First-principles data

HInO₂ (Pmn2₁), (100) slab, 10.0 Å film; HSE06@PBE; ionization potential (IP) 7.82 eV